First-principles data

formula & symmetry & method & result \\
\hline
Au1 Ba1 Mg2 Zn1 & I4mm, #107 & DFT (PBEsol) & elastic constant C33 56.75 GPa; elastic constant C44 21.39 GPa; Drude plasma energy (mean over directions) 4.994 eV; Drude plasma energy (in the basal plane) 5.035 eV; Drude plasma energy (along c) 4.910 eV; resistivity times mean free path, ρλ (mean over directions) 12.81 10⁻¹⁶ Ω m² \\
Ru1 Y3 Zn2 & P4/mmm, #123 & HISS & elastic constant C33 92.33 GPa; elastic constant C44 54.35 GPa; Poisson's ratio (Hill average) 0.252; longitudinal speed of sound in a polycrystal 4.644 km/s; transverse speed of sound in a polycrystal 2.676 km/s; elastic Debye temperature 316.2 K \\
LaCu2BiO2S2 & P4mm & HSE06 hybrid DFT & elastic constant C33 107.0 GPa; elastic constant C44 23.85 GPa; Poisson's ratio (Hill average) 0.316; longitudinal speed of sound in a polycrystal 4.302 km/s; transverse speed of sound in a polycrystal 2.231 km/s; elastic Debye temperature 291.8 K \\
Ag2 Ru1 Zr1 & P4/mmm, #123 & DFT (PBEsol) & elastic constant C33 228.8 GPa; elastic constant C44 85.32 GPa; Drude plasma energy (mean over directions) 2.535 eV; Drude plasma energy (in the basal plane) 2.422 eV; Drude plasma energy (along c) 2.747 eV; resistivity times mean free path, ρλ (mean over directions) 46.92 10⁻¹⁶ Ω m² \\
C1 Mg1 Ni2 Rh1 & P4/mmm, #123 & DFT (PBEsol) & elastic constant C33 437.1 GPa; elastic constant C44 68.26 GPa; Drude plasma energy (mean over directions) 3.563 eV; Drude plasma energy (in the basal plane) 3.294 eV; Drude plasma energy (along c) 4.047 eV; resistivity times mean free path, ρλ (mean over directions) 11.81 10⁻¹⁶ Ω m² \\
Ag2 Be1 Sn1 Te4 & I4̄2m, #121 & DFT (PBEsol) & elastic constant C33 67.02 GPa; elastic constant C44 22.64 GPa; Poisson's ratio (Hill average) 0.352; longitudinal speed of sound in a polycrystal 3.411 km/s; transverse speed of sound in a polycrystal 1.629 km/s; elastic Debye temperature 176.8 K \\
Pt3 Se5 Te1 & P3m1, #156 & rVV10 & elastic constant C33 45.38 GPa; elastic constant C44 25.72 GPa; Poisson's ratio (Hill average) 0.270 \\
Al1 O2 Rb1 & I4̄2d, #122 & DFT (PBEsol) & elastic constant C33 86.51 GPa; elastic constant C44 25.73 GPa; Poisson's ratio (Hill average) 0.317; longitudinal speed of sound in a polycrystal 5.382 km/s; transverse speed of sound in a polycrystal 2.784 km/s; elastic Debye temperature 373.4 K \\
In1 Ir1 O4 & I4₁md, #109 & DFT (PBEsol) & elastic constant C33 395.7 GPa; elastic constant C44 77.25 GPa; Poisson's ratio (Hill average) 0.372; longitudinal speed of sound in a polycrystal 5.712 km/s; transverse speed of sound in a polycrystal 2.576 km/s; elastic Debye temperature 381.3 K \\
Au1 Li1 Pt4 Zn6 & I4/mmm, #139 & r2SCAN meta-GGA & elastic constant C33 164.5 GPa; elastic constant C44 75.39 GPa; Poisson's ratio (Hill average) 0.333; longitudinal speed of sound in a polycrystal 4.063 km/s; transverse speed of sound in a polycrystal 2.032 km/s; elastic Debye temperature 279.5 K \\
ordered Sn₀.₅Ge₂.₅C & R3m, #160 & DFT (PBEsol) & elastic constant C33 211.5 GPa; elastic constant C44 42.89 GPa; Poisson's ratio (Hill average) 0.231; longitudinal speed of sound in a polycrystal 5.121 km/s; transverse speed of sound in a polycrystal 3.030 km/s; elastic Debye temperature 377.1 K \\
PbZn3S4 & I-42m & DFT (PBEsol) & elastic constant C33 72.09 GPa; elastic constant C44 2.53 GPa; highest zone-centre vibration of the computed cell 312.6 cm⁻¹; Poisson's ratio (Hill average) 0.450; longitudinal speed of sound in a polycrystal 3.838 km/s; transverse speed of sound in a polycrystal 1.155 km/s \\